Computed values

We ran HSE06 on TaSe2 [C2/m] and found that its calculated energy gap is 0.57 eV. In experiments on TaSe2 (phase not stated), the band gap is 0 eV (a metal, no gap).
When C12H10Mn2N4O10 [#14] is calculated with HSE06, the calculated energy gap is 3.16 eV.
When Gd3Mg3Hg2Zn [#189] is calculated with r²SCAN, the calculated energy gap is 0.00 eV.
When Ni3MnS4 [P-43m] is calculated with r²SCAN, the calculated energy gap is 0.00 eV.
When CoVI6 [#12] is calculated with HSE06, the calculated energy gap is 0.00 eV.
We ran r2SCAN+rVV10 on RbTl3Np2Se6 [C2/m] and found that its calculated energy gap is 0.45 eV.
We ran r2SCAN+rVV10 on C10H8BrNO3 [#4] and found that its calculated energy gap is 2.89 eV.
When CuICl [P-1] is calculated with HSE06, the calculated energy gap is 1.74 eV.
When Tl2Sn2S3 [#15] is calculated with HSE06, the calculated energy gap is 1.08 eV.
We ran r²SCAN on Eu(SCN)2 [C2/c] and found that its calculated energy gap is 0.97 eV.
We ran r²SCAN on La2WO6 [#15] and found that its calculated energy gap is 3.40 eV.
When Ag2AuSbSe4 [#82] is calculated with HSE06, the calculated energy gap is 0.00 eV.
When dicalcium manganate [#64] is calculated with HSE06, the calculated energy gap is 2.70 eV.
When Sr2EuMoO6 [#12] is calculated with HSE06, the calculated energy gap is 0.22 eV.
When ZrPdIn [#194] is calculated with r²SCAN, the calculated energy gap is 0.00 eV.
When RaCa2(CO3)2F2 [Cmcm] is calculated with HSE06, the calculated energy gap is 6.83 eV.